{"formula": "monoclinic ZrO2", "case": "Pd replacing Zr (Pd_Zr), charge +1, spin 1/2, about C1 symmetry, nucleus: O with 1 Pd at 1.97 Å and 3 Zr at 2.18 to 2.32 Å, 3.97 Å from the atom with the most spin", "xc": "HSE06", "remark": "a lower, rearranged state exists", "local p-channel spin population (PAW-sphere projection) [electrons]": -0.009}
{"formula": "monoclinic HfO2", "sg": "No. 14", "case": "complex formed by Ta replacing Hf and Sr replacing Hf (Ta_Hf–Sr_Hf), charge 0, spin 1/2, about C1 symmetry, nucleus: O with 1 O at 2.08 Å and 4 Hf at 2.19 to 2.46 Å, 2.08 Å from the atom with the most spin", "xc": "HSE06", "local p-channel spin population (PAW-sphere projection) [electrons]": 0.362}
{"formula": "ordered Hf0.5Zr0.5O2", "sg": "No. 7", "case": "complex formed by Y replacing Zr and N replacing O (Y_Zr–N_O), polar orthorhombic phase, Hf and Zr in alternate (001) planes, charge +1, spin 1/2, on the O site with 2 Hf and 1 Zr at a mean 2.11 Å, about C1 symmetry, nucleus: O with 1 N at 1.36 Å, 1 Hf at 2.10 Å and 1 Zr at 2.26 Å, 1.36 Å from the atom with the most spin", "xc": "HSE06", "local p-channel spin population (PAW-sphere projection) [electrons]": 0.178}
{"formula": "zincite (ZnO)", "case": "complex formed by a missing O atom and Li replacing Zn (v_O–Li_Zn), charge 0, spin 1/2, about Cs symmetry, nucleus: O with 4 Zn at 1.93 to 1.99 Å, 4.56 Å from the atom with the most spin", "xc": "HSE06", "remark": "this charge is never the stable one", "local p-channel spin population (PAW-sphere projection) [electrons]": 0.013}
{"formula": "alpha-Al2O3", "case": "complex formed by a missing Al atom and Hf replacing Al (v_Al–Hf_Al), charge 0, spin 1, about C1 symmetry, nucleus: O with 3 Al at 1.87 to 1.93 Å, 3.26 Å from the atom with the most spin", "xc": "HSE06", "local p-channel spin population (PAW-sphere projection) [electrons]": 0.646}
{"formula": "beta-Ga2O3", "case": "complex formed by N replacing O and Fe replacing Ga (N_O–Fe_Ga), charge +1, spin 5/2, on the Ga site with 6 O at a mean 2.00 Å and the O site with 3 Ga at a mean 1.87 Å, about Cs symmetry, nucleus: N with 1 O at 1.51 Å, 2 Ga at 1.96 Å and 1 Fe at 2.09 Å, part of the defect, 2.09 Å from the atom with the most spin", "xc": "HSE06", "local p-channel spin population (PAW-sphere projection) [electrons]": 0.066}
{"formula": "BN", "sg": "No. 216", "case": "complex formed by a H interstitial and Mg replacing B (H_i–Mg_B), charge -1, spin 1/2, about C3v symmetry, nucleus: N with 3 B at 1.50 to 1.51 Å and 1 Mg at 1.85 Å, 2.0 Å from the atom with the most spin, mean of 3 alike", "xc": "HSE06", "remark": "this charge is never the stable one", "local p-channel spin population (PAW-sphere projection) [electrons]": 0.033}
{"formula": "wurtzite AlN", "sg": "P63mc", "case": "Ca on Al's site next to interstitial H, charge -1, spin 1/2, about Cs symmetry, nucleus: N with 4 Al at 1.88 to 1.92 Å, 2.16 Å from the atom with the most spin", "xc": "HSE06", "remark": "this charge is never the stable one", "local p-channel spin population (PAW-sphere projection) [electrons]": 0.033}
{"formula": "wurtzite GaN", "sg": "P63mc", "case": "Mn on Ga's site next to Sn on Ga's site, charge +1, spin 2, about C1 symmetry, nucleus: N with 2 Ga at 1.94 to 1.95 Å, 1 Sn at 2.02 Å and 1 Mn at 2.06 Å, 2.06 Å from the atom with the most spin", "xc": "HSE06", "local p-channel spin population (PAW-sphere projection) [electrons]": 0.033}
{"formula": "alpha-quartz SiO2", "sg": "No. 154", "case": "complex formed by Zr replacing Si and As replacing Si (Zr_Si–As_Si), charge 0, spin 1/2, about C1 symmetry, nucleus: O with 1 As at 1.72 Å and 1 Zr at 1.98 Å, 1.72 Å from the atom with the most spin", "xc": "HSE06", "remark": "this charge is never the stable one", "local p-channel spin population (PAW-sphere projection) [electrons]": 0.021}